| formula | space group | system | theory | remark | result |
|---|---|---|---|---|---|
| monoclinic HfO2 | P2_1/c | Nb-vacancy pair (Nb_Hf–V_O), charge -3, spin 1, on the O site with 3 Hf at a mean 2.08 Å, about C1 symmetry, nucleus: Hf with 6 O at 2.06 to 2.36 Å, 2.87 Å from the atom with the most spin | PBEsol on HSE06 geometries | the ground state is unsure | Voronoi spin population of the atom 0.156 electrons |
| CHOH on the (110) surface of molybdenum precovered with 7.1 CO species per nm² | - | 1.12 nm² surface supercell | optB88-vdW//rev-vdW-DF2 | the same calculation in rev-vdW-DF2 missed its lab check on clean surfaces | energy of formation from CH4(g), H2O(g) and H2(g) 1.10 eV |
| H-covered Si(110) | - | neutral Ga atom on Si's site, 1.25 nm² cell | HSE06-D3(BJ)//r2SCAN+rVV10 | its k-points omit Γ, so the gap may be too wide | calculated gap of the thin slab with its surface states (with Ga in the top atomic layer, without that site's H) 1.86 eV; highest occupied level of the slab (with Ga in the top atomic layer, without that site's H, relative to vacuum) -5.16 eV; lowest unoccupied level of the slab (with Ga in the top atomic layer, without that site's H, relative to vacuum) -3.30 eV |
| gallium zinc oxide (amorphous, 1 Ga per 5 Zn) | - | O atom (bonded to 4 Zn at 1.87 to 2.07 Å), undefected host, quenched structure no. 4 | r2SCAN | such values missed their lab check; a learned potential made the glass | ¹⁷O C_Q -2.26 MHz; EFG tensor asymmetry 0.72 |
| zinc blende Si0.5Ge0.5 | F-43m | B-F pair (B_Ge–F_i), an ordered alloy, charge -1, spin 1/2, about Cs symmetry, nucleus: Si with 4 Ge at 2.35 to 2.40 Å, 2.35 Å from the atom with the most spin | r2SCAN on HSE06 geometries | this charge is never the stable one; probably depends on the cell's size; the isotropic part lacks core polarization | ²⁹Si Fermi contact term -56.8 MHz; anisotropic HF interaction constant b for ²⁹Si (defined by A∥ = a + 2b) -1.42 MHz |
| gas-phase ion-pair formation e⁻ + AlCl(NMe2)2 → AlCl(NMe2)⁻ + NMe2⁺ (rearranged) + e⁻ | - | - | B2GP-PLYP-D3(BJ)//ωB97X-D3(BJ) | not checked against measurements | 0 K thermochemical threshold energy 7.97 eV |
| polar orthorhombic HfO2 (space group Pca2_1) with 6.25% of the cations replaced by Ca and 6.25% by W | - | σ = 0, Hf28Ca2W2O64 SQS (one configuration), monodomain, direction 1 = longest axis, direction 3 = +P defined from the fluorite structure | r2SCAN+rVV10 | not checked against measurements | piezoelectric charge constant d33 -2.2 pm/V; piezoelectric charge constant d31 -3.9 pm/V; piezoelectric charge constant d32 -1.7 pm/V; piezoelectric charge constant d15 -2.8 pm/V; piezoelectric charge constant d24 7.2 pm/V; substrate-clamped piezoelectric response d33,f along c -3.89 pm/V |
| ordered Hf0.5Zr0.5O2 | Pc | Ta-H pair (Ta_Hf–H_i), polar orthorhombic phase, Hf and Zr in alternate (001) planes, charge +1, spin 1/2, about C1 symmetry, nucleus: O with 1 Ta at 2.05 Å, 1 Zr at 2.15 Å, 1 Hf at 2.17 Å and 1 H at 2.18 Å, 2.05 Å from the atom with the most spin | HSE06 | this charge is never the stable one | a_iso(¹⁷O) 4.05 MHz; ¹⁷O dipolar hyperfine coupling T (A∥ = a_iso + 2T) -4.06 MHz; ¹⁷O NQCC 2.59 MHz; asymmetry parameter of the electric-field-gradient (EFG) tensor 0.24; Voronoi spin population of the atom 0.038 electrons; atomic s spin population ρ_s (PAW sphere) -0.001 electrons |
| uncovered (111) face of platinum | - | C atom (in C9H15Pt; bonded to 3 H and Pt; 5.8 Å above the adsorbate-free surface's top heavy atom; one of 2 alike) of the adsorbed product of the step Pt(MeCp)Me3 → C9H15Pt* + H* (Pt(MeCp)Me3 dissociates at a C-H bond of the ring's methyl), at a coverage of 0.94/nm² | r2SCAN on r2SCAN+rVV10 geometries | the program warned about the relaxation's electronic state; the product may have lower forms; a charge-transfer final state, so the main line may lie higher | Bader charge on C in the core-hole state, including the charge of the hole -1.05 e; extra electrons in the adsorbate's Bader volumes with the core hole relative to the ground state (overestimate of charge transfer) 0.84 |
| Ru(0001) without adsorbates | - | one impact of a neutral 75 eV Ar atom, impact along the surface normal, target point offset 0.1 Å from the center of the largest top-layer opening, initial lateral distances 1.46 and 1.58 Å to top Ru atoms, substrate temperature 0 K, depths referenced to the highest host atom, positive inward | r2SCAN molecular dynamics | one trajectory, not a mean | projectile depth at 112.4 fs -4.02 Å |
| antipolar orthorhombic (Pbca) ZrO2 co-doped with 3.12 cat.% Ca and 3.12 cat.% W | - | fully relaxed Zr30CaWO64 supercell, one special quasi-random structure | r2SCAN+rVV10 | - | average volume per cation 33.68 Å³ |
| silanol-terminated SiO2 (α-cristobalite, (101) face) with 4.9 single ≡Si–OH sites per nm² | - | C atom (in C2H5Cl3W; bonded to 2 H, C and W) of the adsorbed product of the step O-WCl4* + BEt3 → O-WEtCl3* + BEt2Cl (earlier: WCl5 binds at O-H and loses Cl as HCl), at a coverage of 0.61/nm² | r2SCAN+rVV10 | the product may have lower forms | smallest bond length d(C–H) 1.09 Å; longest C-H bond distance 1.10 Å; r(C-C) 1.53 Å; C–W bond length 2.09 Å; height relative to the topmost heavy atom of the surface before adsorption 2.6 Å |